Computed values

Formula	Symmetry	System	Method	Remark	Electron work function [eV]
Rb3As2(110)	C2/c, #15	6.3 Å film	HSE06	-	1.7
HfTaSe	P4/nmm, #129	sheet, 2 layers	LDA	-	4.2
W3Te4	-	(10-11) film, about 14 Å thick, with S for the outermost Te	HSE06	-	5.0
Ta2Co3Si(10-10)	P63/mmc, #194	12.5 Å film	r2SCAN+rVV10	-	4.6
La3In2Ga2(010)	C2/m, #12	6.2 Å film	BEEF-vdW	-	3.4
TiCoGe(100)	Pnma, #62	9.2 Å film	HSE06	-	2.9
ZrW2MoN2(110)	P4mm, #99	6.4 Å film	rev-vdW-DF2	-	4.1
Ca4Au2Ge(10-11)	R-3m, #166	8.6 Å film	HSE06	-	2.6
MgAl2B6(10-10)	P6/mmm, #191	9.1 Å film	MS-B86bl	doubtful	5.0
Nb2S	P4/nmm	(100) surface, 8.3 Å film	LDA	-	4.0
Pt5NiCu4	P4/mmm	(110) surface, 7.7 Å film	HSE12	doubtful	5.0
Hf4GePN2(11-20)	P-6m2, #187	8.2 Å film	r2SCAN+SOC	-	3.6
Nb4Ru(001)	C2/m, #12	8.5 Å film	r2SCAN+SOC	-	3.7
Cr3N2	-	(0001) film, about 7 Å thick, with O for the outermost N	PBEsol	-	5.2
YNi4Sn6	I-42m	(100) surface, 10.1 Å film	PBEsol	-	4.4
Ge2SnTe4	C2/m	(110) surface, 11.6 Å film	r2SCAN+SOC	-	4.8
ordered Sr0.5Ca2.5Mg2(110)	P4/mmm, #123	11.1 Å film	PBEsol	-	3.0
ScZrN2(11-20)	R-3m, #166	4.8 Å film	HSE06	-	2.4
TiPd2(001)	I4/mmm, #139	8.6 Å film	HISS	-	4.7
La3NTeSe(110)	P21/m, #11	7.6 Å film	r2SCAN	-	2.5
Cu8Sn(001)	I4/mmm, #139	5.6 Å film	PBEsol	-	4.5
TaW4S8Se2	Cm, #8	sheet, 1 layer	HISS	-	6.0
AgSn(110)	I4/m, #87	15.0 Å film	HSE12s	-	4.3
Sr2In3Bi2(100)	C2/m, #12	16.8 Å film	PBEsol	-	3.6
Mo2RhNi(110)	Pmmm, #47	8.8 Å film	LDA	-	5.2
Sr2PdAg	-	(110) film, about 13 Å thick	HSE06	-	2.5
Pt5Pd3	P4/mmm	(110) surface, 9.8 Å film	optB88-vdW	-	5.7
Pd2Te	-	(001) film, about 12 Å thick, with Ni for the outermost Pd	LDA	-	4.6
Ti2Ag(101)	I4/mmm, #139	11.3 Å film	r2SCAN	-	3.4
Ca5ZnPb3(11-20)	P63/mcm, #193	9.4 Å film	LDA	-	3.0
Fe2PtNi(11-20)	R-3m, #166	5.2 Å film	r2SCAN	-	4.5
Ti2MoAu	P4/mmm	(110) surface, 11.3 Å film	BLYP	-	4.0